Simulation summary

formula, space group, case, theory, net spin moment [μ_B/atom]
AlLi2O4V(100) slab, Pmmn, 4.0 Å thin film, GGA-PBEsol, 0.25
FeNi(10-10) slab, R-3m, 5.7 Å thin film, LDA, 1.70